formula, symmetry, method, theoretical density [g/cm³], average nearest-neighbor distance [Å], a [Å], c lattice constant [Å], ⟨d⟩ from the Ca site to its 12 NNs [Å]
calcium strontium tin oxide (CaSrSn2O6), P4/mmm, DFT (PBE), 5.600, 2.208, 4.089, 8.177, 2.874